Computed values

At the r2SCAN+U shifted to the HSE06 gap level, Sr2TiMoO6 in C2/m shows a refractive index at long wavelengths of 2.46, an electronic permittivity of 6.03, a refractive index at 589 nm of 2.71, a birefringence at long wavelengths of 0.046, a birefringence at 589 nm of 0.276 and an onset of direct absorption at 1 per μm of 1.05 eV.

At the r2SCAN shifted to the HSE06 gap level, Cu$_3$P$_4$O$_{14}$ in P$\bar{1}$ shows a refractive index at long wavelengths of 2.28, an electronic permittivity of 5.21, a refractive index at 589 nm of 3.31, a birefringence at long wavelengths of 0.982, a birefringence at 589 nm of 2.623 and an onset of direct absorption at 1 per μm of 1.89 eV.

According to r2SCAN shifted to the HSE06 gap, Li4TcH6 in C2/c has a refractive index at long wavelengths of 2.19, an electronic permittivity of 4.78, a refractive index at 589 nm of 1.90, a birefringence at long wavelengths of 0.227, a birefringence at 589 nm of 0.330 and an onset of direct absorption at 1 per μm of 1.64 eV.

At the r2SCAN+rVV10 shifted to the HSE06 gap level, AcHIBr in R3m shows a refractive index at long wavelengths of 2.06, an electronic permittivity of 4.24, a refractive index at 589 nm of 2.12, a birefringence at long wavelengths of 0.038, a birefringence at 589 nm of 0.044 and a Abbe number of 24.

At the r2SCAN+rVV10 shifted to the HSE06 gap level, C$_6$H$_6$MnO$_6$S in Pnma shows a refractive index at long wavelengths of 1.78, an electronic permittivity of 3.16, a refractive index at 589 nm of 1.85, a birefringence at long wavelengths of 0.381, a birefringence at 589 nm of 0.469 and a Abbe number of 11.

According to r2SCAN+rVV10 shifted to the HSE06 gap, K3BiTe3 in P213 has a refractive index at long wavelengths of 2.45, an electronic permittivity of 6.00, a refractive index at 589 nm of 3.06, an onset of direct absorption at 1 per μm of 2.19 eV, a theoretical onset above band gap of 0.04 eV and an onset of direct absorption at 10 per μm of 2.30 eV.

According to r2SCAN+rVV10 shifted to the HSE06 gap, CeSr$_2$S$_4$ in Pbam has a refractive index at long wavelengths of 2.34, an electronic permittivity of 5.49, a refractive index at 589 nm of 2.57, a birefringence at long wavelengths of 0.084, a birefringence at 589 nm of 0.135 and an onset of direct absorption at 1 per μm of 2.48 eV.

According to r2SCAN+U shifted to the HSE06 gap, Pa$_2$CoBiO$_8$ in I$\bar{4}$ has a refractive index at long wavelengths of 2.41, an electronic permittivity of 5.83, a refractive index at 589 nm of 2.64, a birefringence at long wavelengths of 0.002, a birefringence at 589 nm of 0.038 and an onset of direct absorption at 1 per μm of 2.11 eV.

At the r2SCAN shifted to the HSE06 gap level, Na$_3$GaP$_2$O$_8$ in P$\bar{1}$ shows a refractive index at long wavelengths of 1.56, an electronic permittivity of 2.45, a refractive index at 589 nm of 1.58, a birefringence at long wavelengths of 0.007, a birefringence at 589 nm of 0.008 and a Abbe number of 74.

At the r2SCAN+rVV10 shifted to the HSE06 gap level, C$_7$H$_9$NO in Pc shows a refractive index at long wavelengths of 1.76, an electronic permittivity of 3.11, a refractive index at 589 nm of 1.81, a birefringence at long wavelengths of 0.263, a birefringence at 589 nm of 0.301 and a Abbe number of 23.

At the r2SCAN+U+rVV10 shifted to the HSE06 gap level, VHgCl$_2$ in P$\bar{3}$m1 shows a refractive index at long wavelengths of 2.33, an electronic permittivity of 5.43, a refractive index at 589 nm of 2.68, a birefringence at long wavelengths of 0.410, a birefringence at 589 nm of 0.808 and an onset of direct absorption at 1 per μm of 2.55 eV.

At the r2SCAN+rVV10 shifted to the HSE06 gap level, ordered MgTe$_{0.2}$Se$_{0.8}$ in P3m1 shows a refractive index at long wavelengths of 2.14, an electronic permittivity of 4.58, a refractive index at 589 nm of 2.24, a birefringence at long wavelengths of 0.023, a birefringence at 589 nm of 0.030 and an onset of direct absorption at 1 per μm of 3.45 eV.

According to r2SCAN+U+rVV10 shifted to the HSE06 gap, Tl2MoBr6 in I4/m has a refractive index at long wavelengths of 2.39, an electronic permittivity of 5.72, a refractive index at 589 nm of 2.16, a birefringence at long wavelengths of 0.256, a birefringence at 589 nm of 0.193 and an onset of direct absorption at 1 per μm of 1.49 eV.

At the r2SCAN+rVV10 shifted to the HSE06 gap level, RhSbSe$_4$ in C2/m shows a refractive index at long wavelengths of 3.76, an electronic permittivity of 14.1, a refractive index at 589 nm of 4.45, a birefringence at long wavelengths of 0.359, a birefringence at 589 nm of 1.357 and an onset of direct absorption at 1 per μm of 1.02 eV.

According to r2SCAN shifted to the HSE06 gap + spin-orbit coupling, PbPtF6 in R-3m has a refractive index at long wavelengths of 1.82, an electronic permittivity of 3.31, a refractive index at 589 nm of 1.85, a birefringence at long wavelengths of 0.076, a birefringence at 589 nm of 0.080 and a Abbe number of 37.

According to r2SCAN+U shifted to the HSE06 gap, hexagonal CoBaO$_3$ has a refractive index at long wavelengths of 2.32, an electronic permittivity of 5.38, a refractive index at 589 nm of 2.47, a birefringence at long wavelengths of 0.285, a birefringence at 589 nm of 0.369 and an onset of direct absorption at 1 per μm of 3.03 eV.